Al-terminated CsCl-type NiAl(100) with one adsorbed Ni atom per cell, 131 Å² surface cell
functional: DFT-r2SCAN
remark: not checked against measurements
fraction of reflected electrons that keep their in-plane wavevector: 0.74
fraction of electrons reflected into another band: 0.03

D513 Ni2Al3(11-20) under a thin melt-quenched Al2O3 layer, layer coverage 52 nm⁻², mean over 2 configurations, surface supercell area 135 Å²
functional: DFT-r2SCAN
remark: not checked against measurements; a learned potential made the layer
fraction of reflected electrons that keep their in-plane wavevector: 0.46
fraction of electrons reflected into another band: 0.53

Si-terminated fluorite CoSi2(111) under a monolayer of hexagonal BN, cleavage plane chosen to leave the surface layer 0.77 Å above the adjacent (Co) layer, 147 Å² in-plane cell
functional: DFT-r2SCAN
remark: not checked against measurements
fraction of reflected electrons that keep their in-plane wavevector: 1
fraction of electrons reflected into another band: 0.48

H-adsorbed bcc Mo(100), 1 H atom per simulation cell, surface cell area 159 Å²
functional: DFT-r2SCAN
remark: not checked against measurements; the bare face reconstructs in this cell
fraction of reflected electrons that keep their in-plane wavevector: 0.79
fraction of electrons reflected into another band: 0.39

hcp Ru(10-11) with a flat, clean surface, terminated with the top layer 0.34 Å above the second layer, surface cell area 105 Å²
functional: DFT-r2SCAN
remark: not checked against measurements
fraction of reflected electrons that keep their in-plane wavevector: 1
fraction of electrons reflected into another band: 0.51

S-adsorbed NiSi(010) surface in the MnP structure, 1 S atom per cell, surface cell area 114 Å²
functional: DFT-r2SCAN
remark: not checked against measurements
fraction of reflected electrons that keep their in-plane wavevector: 0.63
fraction of electrons reflected into another band: 0.41

S-adsorbed bcc W(110), 1 S atom per simulation cell, surface cell area 114 Å²
functional: DFT-r2SCAN
remark: not checked against measurements
fraction of reflected electrons that keep their in-plane wavevector: 0.85
fraction of electrons reflected into another band: 0.12

fcc Rh(110) capped with a thin melt-quenched Rh2O3 layer, layer coverage 45 nm⁻², mean over 2 configurations, surface supercell area 123 Å²
functional: DFT-r2SCAN
remark: not checked against measurements; a learned potential made the layer
fraction of reflected electrons that keep their in-plane wavevector: 0.27
fraction of electrons reflected into another band: 0.51

C54 TiSi2(001) with 3.8 O atoms per nm², deposited at random and annealed, mean of 2 samples, 157 Å² surface cell, with a the shortest axis and c the longest
functional: DFT-r2SCAN
remark: not checked against measurements; the bare face reconstructs in this cell
fraction of reflected electrons that keep their in-plane wavevector: 0.35
fraction of electrons reflected into another band: 0.50

CsCl-type RuAl(110) under a thin melt-quenched SiC layer, layer of 44 atoms per nm², mean of 2 samples, 101 Å² surface cell
functional: DFT-r2SCAN
remark: not checked against measurements; a learned potential made the layer
fraction of reflected electrons that keep their in-plane wavevector: 0.76
fraction of electrons reflected into another band: 0.27

face-centred cubic rhodium (100) surface carrying one hydrogen adatom per surface cell, surface cell area 116 Å²
functional: DFT-r2SCAN
remark: not checked against measurements
fraction of reflected electrons that keep their in-plane wavevector: 0.93
fraction of electrons reflected into another band: 0.24

MnP-type PtSi(010) with 15.0 O atoms per nm², deposited at random and annealed, mean of 2 samples, 134 Å² surface cell
functional: DFT-r2SCAN
remark: not checked against measurements
fraction of reflected electrons that keep their in-plane wavevector: 0.38
fraction of electrons reflected into another band: 0.53

Pmmn Cu3Al(100) with one adsorbed C atom per cell, 92 Å² surface cell, with the a axis shorter than b
functional: DFT-r2SCAN
remark: not checked against measurements
fraction of reflected electrons that keep their in-plane wavevector: 0.61
fraction of electrons reflected into another band: 0.41

Mo/Si-terminated A15 Mo3Si(100) under a thin melt-quenched SiO2 layer, layer coverage 38 nm⁻², mean over 2 configurations, surface supercell area 95 Å²
functional: DFT-r2SCAN
remark: not checked against measurements; a learned potential made the layer
fraction of reflected electrons that keep their in-plane wavevector: 0.63
fraction of electrons reflected into another band: 0.48

MnP-type NiSi(010) under a thin melt-quenched Al2O3 layer, layer of 48 atoms per nm², mean of 2 samples, 114 Å² surface cell
functional: DFT-r2SCAN
remark: not checked against measurements; a learned potential made the layer
fraction of reflected electrons that keep their in-plane wavevector: 0.38
fraction of electrons reflected into another band: 0.62

hcp Ru(0001) roughened by 0.5 monolayer of its own atoms on random lattice sites and then under a thin melt-quenched RuO2 layer, layer of 41 atoms per nm², mean of 2 samples, 101 Å² surface cell
functional: DFT-r2SCAN
remark: not checked against measurements; a learned potential made the layer
fraction of reflected electrons that keep their in-plane wavevector: 0.18
fraction of electrons reflected into another band: 0.65

Al-terminated C2/m CuAl(001) with 8.2 O atoms per nm², deposited at random and annealed, mean of 2 samples, cut with its top layer 0.22 Å above the next (Al) layer, termination variant 1, 146 Å² surface cell, cell with β = 125°
functional: DFT-r2SCAN
remark: not checked against measurements; the bare face reconstructs in this cell
fraction of reflected electrons that keep their in-plane wavevector: 0.30
fraction of electrons reflected into another band: 0.59

Si-terminated fluorite NiSi2(111) with 8.0 H atoms per nm², deposited at random and annealed, mean of 2 samples, cut with its top layer 0.78 Å above the next (Ni) layer, 151 Å² surface cell
functional: DFT-r2SCAN
remark: not checked against measurements
fraction of reflected electrons that keep their in-plane wavevector: 0.76
fraction of electrons reflected into another band: 0.33

fcc Ir(100) with one adsorbed Cl atom per cell, 118 Å² surface cell
functional: DFT-r2SCAN
remark: not checked against measurements
fraction of reflected electrons that keep their in-plane wavevector: 0.84
fraction of electrons reflected into another band: 0.21

D019 Al3Y(0001) under a thin melt-quenched SiO2 layer, layer coverage 39 nm⁻², mean over 2 configurations, surface supercell area 137 Å²
functional: DFT-r2SCAN
remark: not checked against measurements; a learned potential made the layer
fraction of reflected electrons that keep their in-plane wavevector: 0.43
fraction of electrons reflected into another band: 0.43

fcc Al(111) under a thin melt-quenched TiN layer, layer of 43 atoms per nm², mean of 2 samples, 111 Å² surface cell
functional: DFT-r2SCAN
remark: not checked against measurements; a learned potential made the layer; so thin a layer can crystallize, which makes the result depend on the cell
fraction of reflected electrons that keep their in-plane wavevector: 0.19
fraction of electrons reflected into another band: 0.11

Cl-adsorbed RhSi(010) surface in the MnP structure, 1 Cl atom per cell, surface cell area 142 Å²
functional: DFT-r2SCAN
remark: not checked against measurements
fraction of reflected electrons that keep their in-plane wavevector: 0.95
fraction of electrons reflected into another band: 0.32

fcc Cu(100) with 10.8 O atoms per nm², deposited at random and annealed, mean of 2 samples, 102 Å² surface cell
functional: DFT-r2SCAN
remark: not checked against measurements; some of the deposited atoms didn't stay
fraction of reflected electrons that keep their in-plane wavevector: 0.44
fraction of electrons reflected into another band: 0.00

CsCl-type RuAl(110) under a thin melt-quenched SiOCH layer, layer of 57 atoms per nm², mean of 2 samples, 101 Å² surface cell
functional: DFT-r2SCAN
remark: not checked against measurements; a learned potential made the layer
fraction of reflected electrons that keep their in-plane wavevector: 0.56
fraction of electrons reflected into another band: 0.37